[AK13] CsAg2RhF6 in #148: direction-averaged optical dielectric constant = 2.648, static refractive index n(0) averaged over directions = 1.627, birefringence Δn (n_e − n_o) = -0.019